Simulation summary

| Crystal | Symmetry | System | measured | Theory | Result |
|---|---|---|---|---|---|
| AuHg3O2 | Pmma | constrained to the TlHg3O2 lattice | - | PBE+D3(BJ) | density of states within about 0.4 eV of the Fermi level 0.427 states/eV per atom |
| ordered PbHf0.5Ti0.5O3 | P4mm | - | - | PBE | hole mass (harmonic mean over directions) 0.564 m_e |
| ordered CuAl0.5Ga0.5O2 | P-3m1 | - | - | MACE-MPA-0 (machine-learned potential) | lowest optical phonon at the zone centre (negative if imaginary) 62.42 cm⁻¹ |
| HfZrTi2Ge4Si4 | C222 | -1.5% uniaxial strain along [010] | - | r2SCAN | density of states within about 0.4 eV of the Fermi level 0.323 states/eV per atom; energy relative to the unstrained cell 3.883 meV/atom; uniaxial stress, positive in tension -5.123 GPa |
| wurtzite BAs | P63mc | +2% biaxial strain in the (0001) plane | unstrained BAs (cubic, F-43m): band gap 1.81 eV | WC | computed band gap 0.94 eV |
| RuCuAl2 | P4/mmm | - | - | PBEsol | bulk modulus 178 GPa |
| CsPbI3 | Pm-3m | constrained to the CsPbBr3 lattice | - | PBE | shear modulus (Hill average) 10.81 GPa; Young's modulus (Hill average) 29.33 GPa; elastic constant C11 79.76 GPa; elastic constant C12 11.07 GPa; elastic constant C44 3.66 GPa |
| BiTe | R-3m | - | BiTe (tsumoite, P-3m1): density 8.16 g/cm³ (measured specific gravity) | PBEsol | lattice constant a 4.780 Å; lattice constant c 9.684 Å; density 8.750 g/cm³; mean distance to the nearest neighbour 3.197 Å; shortest distance from Te to its first shell of neighbours 3.197 Å; longest distance from Te to its first shell of neighbours 3.197 Å |